Computed values

WTeSe (space group C2/m) / r²SCAN+rVV10 / mass density 9.03 g/cm^3 / decomposition energy (negative if stable) 16 meV per atom / E_coh 4.88 eV/atom / total DOS at the Fermi energy 0.23 per eV per atom
Zr6Rh7Al16 (space group Fm-3m) / r2SCAN meta-GGA / mass density 6.11 g/cm^3 / decomposition energy (negative if stable) -17 meV per atom / E_coh 5.37 eV/atom / total DOS at the Fermi energy 0.49 per eV per atom
Cd2OS (space group Pna21, #33) / r²SCAN+U / mass density 5.59 g/cm^3 / decomposition energy (negative if stable) 54 meV per atom
CaPd3 (space group Pm-3m, #221) / r2SCAN meta-GGA / mass density 8.73 g/cm^3 / decomposition energy (negative if stable) 47 meV per atom / E_coh 4.12 eV/atom / total DOS at the Fermi energy 0.73 per eV per atom
AgHg2AlTe4 (space group I-42m) / r²SCAN+rVV10 / mass density 6.70 g/cm^3 / decomposition energy (negative if stable) 2 meV per atom / E_coh 2.58 eV/atom
BCa3N3 (space group P4/mmm, #123) / r²SCAN+rVV10 / mass density 2.85 g/cm^3 / decomposition energy (negative if stable) -61 meV per atom / E_coh 5.22 eV/atom
cubic Laves phase Al2Ca / r2SCAN meta-GGA / mass density 2.47 g/cm^3 / decomposition energy (negative if stable) -31 meV per atom / E_coh 3.46 eV/atom / total DOS at the Fermi energy 0.41 per eV per atom [measured: density 2.405 g/cm³ (X-ray density)]
tetragonal AgInS2 / r2SCAN meta-GGA / mass density 4.84 g/cm^3 / decomposition energy (negative if stable) -31 meV per atom / E_coh 3.37 eV/atom [measured: density 4.97 g/cm³ (chalcopyrite)]
Cl3LiSn (space group R3c, #161) / r2SCAN meta-GGA / mass density 3.01 g/cm^3 / decomposition energy (negative if stable) 7 meV per atom / E_coh 3.25 eV/atom
Cd2SSe2Zn (space group Cmc21, #36) / r²SCAN+rVV10 / mass density 5.31 g/cm^3 / decomposition energy (negative if stable) 22 meV per atom / E_coh 2.91 eV/atom
O13Ti8 (space group R-3, #148) / r²SCAN+U / mass density 3.88 g/cm^3 / decomposition energy (negative if stable) 36 meV per atom
F6SnZn (space group R-3, #148) / r²SCAN+rVV10 / mass density 4.89 g/cm^3 / decomposition energy (negative if stable) -73 meV per atom / E_coh 4.03 eV/atom